First-principles data

Within PET-OMat-S (machine-learned potential), Hf2WMo2C5 [R-3m, no. 166] is found to have a volume of 11.2 Å³ per atom.
Fe7CoNi6 [P4/mmm, no. 123] (-2.4% uniaxial strain parallel to [001]) was studied in MACE-MPA-0 (machine-learned potential), where its volume equals 11.4 Å³ per atom.
Within DFT (PBEsol), SnSiO4 [P21, no. 4] (+0.75% uniaxial strain parallel to [001]) is found to have a volume of 18.1 Å³ per atom.
Within DFT (PBE), Ba2Ni3P4 [Ibam, no. 72] is found to have a volume of 18.7 Å³ per atom.
Within DFT (PBEsol), TiWGe [P-62m, no. 189] ((11-20)-plane biaxial strain: -0.5%) is found to have a volume of 15.4 Å³ per atom.
Within DFT (PBE), Mn2Au3Ni3 [P-4m2, no. 115] is found to have a volume of 14.3 Å³ per atom.
Within DFT (PBEsol), HfZn2Ga [P4/mmm, no. 123] is found to have a volume of 15.7 Å³ per atom.
Within r2SCAN meta-GGA, Ca2AlAsO6 [Fm-3m] (at 6 GPa) is found to have a volume of 9.8 Å³ per atom.